Calculated properties

When the (010) surface of FrZnI3 [Cmc21, No. 36] (film thickness 14.7 Å) is calculated with PET-MAD-S 1.6 (machine-learned potential), the surface energy is 0.10 J/m².

When the (010) surface of Sc3InGaN5 [Imm2] (6.8 Å film) is calculated with hybrid DFT (HSE06), the surface energy is 1.06 J/m².

We ran HISS on the (010) surface of ordered Cd0.75Zn0.25S0.75Se0.25 [Cm, No. 8] (film thickness 6.1 Å) (remark: doubtful: it includes the strain energy of another functional's geometry) and found that its surface energy is 0.40 J/m².

We ran PET-OMat-S (machine-learned potential) on the (10-10) surface of ZrNiGe [P63mc, No. 186] (film thickness 10.6 Å) and found that its surface energy is 2.04 J/m².

When the (110) surface of KIn2ClBr2 [I4/mmm] (6.4 Å film) is calculated with DFT (PBEsol), the surface energy is 0.07 J/m².

We ran OFR2 on the (100) surface of Ni7In3 [C2/m, No. 12] (film thickness 6.5 Å) (remark: doubtful: it includes the strain energy of another functional's geometry) and found that its surface energy is 1.51 J/m².

We ran DFT (PBEsol) on the (11-20) surface of Mg2Au4AgAl [R-3m, No. 166] (film thickness 9.1 Å) and found that its surface energy is 0.99 J/m².

We ran r²SCAN+D3(BJ) on the (001) surface of rock-salt sodium hydride (film thickness 9.6 Å) (remark: doubtful: it includes the strain energy of another functional's geometry) and found that its surface energy is 0.36 J/m².

We ran DFT (r2SCAN) on the (100) surface of SrRu2SiP [I4mm, No. 107] (film thickness 4.1 Å) and found that its surface energy is 1.81 J/m².

When the (11-20) surface of Ca2SF2 [P-3m1, No. 164] (film thickness 9.7 Å) is calculated with SG4 (remark: doubtful: it includes the strain energy of another functional's geometry), the surface energy is 0.72 J/m².

When the (10-10) surface of Y3PdAl3Si2 [P-62m, No. 189] (film thickness 11.8 Å) is calculated with HSEsol (remark: doubtful: it includes the strain energy of another functional's geometry), the surface energy is 1.37 J/m².

When the (001) surface of AuCuSeS3 [P21/m, No. 11] (film thickness 22.9 Å) is calculated with hybrid DFT (HSE06), the surface energy is 0.15 J/m².